Computed values

r2SCAN run on Al3Ga2Sb2As3 (Cm) finished: V/N = 25 A^3/atom